DFT results

We ran r²SCAN+rVV10 on a hexagonal wurtzite Al0.67Sc0.33N(0001) slab between the Ti-terminated (111) surfaces of two TiN electrodes shorted together (8 cation planes thick, ordered alloy with zigzag chains of the rarer cation, rock-salt TiN strained to fit the film, abrupt single-domain model, with Mo in place of the metal of the electrode's first plane at its top interface, polarized away from the top interface, planes counted from the interface that the polarization points away from) (remark: not checked against measurements; the electrode is strained by up to 5.6%; an electrode reconstructed) and found that its local cation–anion polar displacement normal to the interface at cation plane 1 is 0.58 Å, its local cation–anion polar displacement normal to the interface at cation plane 2 is 0.52 Å, its local cation–anion polar displacement normal to the interface at cation plane 3 is 0.52 Å, its local cation–anion polar displacement normal to the interface at cation plane 4 is 0.53 Å, its local cation–anion polar displacement normal to the interface at cation plane 5 is 0.53 Å and its local cation–anion polar displacement normal to the interface at cation plane 6 is 0.53 Å.
When a short-circuited bottom SrRuO3(001) (SrO-terminated) / tetragonal P4mm PbTiO3(001) / top Au(001) capacitor (17 cation planes thick, ending in TiO2, cubic perovskite SrRuO3 and fcc Au strained to fit the film, abrupt single-domain model, polarized away from the top interface, reached by spontaneous reversal from the opposite polarity, planes counted from the interface that the polarization points away from) is calculated with r²SCAN+rVV10 (remark: not checked against measurements; the top electrode is strained by up to 5.7%), the local cation–anion polar displacement normal to the interface at cation plane 1 is 0.25 Å, the local cation–anion polar displacement normal to the interface at cation plane 2 is 0.23 Å, the local cation–anion polar displacement normal to the interface at cation plane 3 is 0.24 Å, the local cation–anion polar displacement normal to the interface at cation plane 4 is 0.28 Å, the local cation–anion polar displacement normal to the interface at cation plane 5 is 0.23 Å and the local cation–anion polar displacement normal to the interface at cation plane 6 is 0.28 Å.
When a shorted capacitor of wurtzite Al0.67Sc0.33N (0001) between Pt(111) electrodes (8 cation planes thick, ordered alloy with zigzag chains of the rarer cation, fcc Pt strained to fit the film, abrupt single-domain model, polarized from bottom to top, with one added H atom in the layer of cation plane 6 from the bottom, one per 55 Å², neutral cell, planes counted from the interface that the polarization points away from) is calculated with r²SCAN+rVV10 (remark: not checked against measurements), the local cation–anion polar displacement normal to the interface at cation plane 1 is 0.41 Å, the local cation–anion polar displacement normal to the interface at cation plane 2 is 0.48 Å, the local cation–anion polar displacement normal to the interface at cation plane 3 is 0.48 Å, the local cation–anion polar displacement normal to the interface at cation plane 4 is 0.47 Å, the local cation–anion polar displacement normal to the interface at cation plane 5 is 0.47 Å and the local cation–anion polar displacement normal to the interface at cation plane 6 is 0.56 Å.
We ran r²SCAN+rVV10 on the short-circuited Ru(0001)/Pca2_1-ZrO2(111)/Ru(0001) heterostructure (6 cation planes thick, hcp Ru strained to fit the film, abrupt single-domain model, polarization counted from cubic fluorite, with 1/2 F added for each outermost cation at its top interface, polarized toward the top interface, planes counted from the interface that the polarization points away from) (remark: not checked against measurements; the film became distorted at an interface) and found that its local cation–anion polar displacement normal to the interface at cation plane 1 is 0.18 Å, its local cation–anion polar displacement normal to the interface at cation plane 2 is 0.21 Å, its local cation–anion polar displacement normal to the interface at cation plane 3 is 0.20 Å, its local cation–anion polar displacement normal to the interface at cation plane 4 is 0.20 Å, its local cation–anion polar displacement normal to the interface at cation plane 5 is 0.22 Å and its local cation–anion polar displacement normal to the interface at cation plane 6 is 0.25 Å.
When a shorted capacitor of polar (Pca21) Hf0.5Zr0.5O2 (111) between Rh(111) electrodes (6 cation planes thick, ordered alloy, fcc Rh strained to fit the film, abrupt single-domain model, polarization counted from cubic fluorite, with 1/2 H added for each outermost cation at its top interface, polarized toward the top interface, planes counted from the interface that the polarization points away from) is calculated with r²SCAN+rVV10 (remark: not checked against measurements), the local cation–anion polar displacement normal to the interface at cation plane 1 is 0.15 Å, the local cation–anion polar displacement normal to the interface at cation plane 2 is 0.18 Å, the local cation–anion polar displacement normal to the interface at cation plane 3 is 0.18 Å, the local cation–anion polar displacement normal to the interface at cation plane 4 is 0.18 Å, the local cation–anion polar displacement normal to the interface at cation plane 5 is 0.17 Å and the local cation–anion polar displacement normal to the interface at cation plane 6 is 0.23 Å.
When tetragonal (P4mm) PbZr0.5Ti0.5O3(001) sandwiched between SrO-terminated SrVO3(001) electrodes under short-circuit conditions (17 cation planes thick, ending in (Zr,Ti)O2, ordered alloy, cubic perovskite SrVO3 strained to fit the film, abrupt single-domain model, planes counted from the interface that the polarization points away from) is calculated with r²SCAN+rVV10 (remark: not checked against measurements), the local cation–anion polar displacement normal to the interface at cation plane 1 is 0.34 Å, the local cation–anion polar displacement normal to the interface at cation plane 2 is 0.35 Å, the local cation–anion polar displacement normal to the interface at cation plane 3 is 0.29 Å, the local cation–anion polar displacement normal to the interface at cation plane 4 is 0.37 Å, the local cation–anion polar displacement normal to the interface at cation plane 5 is 0.28 Å and the local cation–anion polar displacement normal to the interface at cation plane 6 is 0.37 Å.
We ran r²SCAN+rVV10 on a shorted capacitor of wurtzite AlN (0001) between Pt(111) electrodes (8 cation planes thick, fcc Pt strained to fit the film, abrupt single-domain model, with 1 N added for each outermost cation at its top interface, polarized toward the top interface, planes counted from the interface that the polarization points away from) (remark: not checked against measurements; an electrode reconstructed) and found that its local cation–anion polar displacement normal to the interface at cation plane 1 is 0.49 Å, its local cation–anion polar displacement normal to the interface at cation plane 2 is 0.57 Å, its local cation–anion polar displacement normal to the interface at cation plane 3 is 0.57 Å, its local cation–anion polar displacement normal to the interface at cation plane 4 is 0.57 Å, its local cation–anion polar displacement normal to the interface at cation plane 5 is 0.57 Å and its local cation–anion polar displacement normal to the interface at cation plane 6 is 0.57 Å.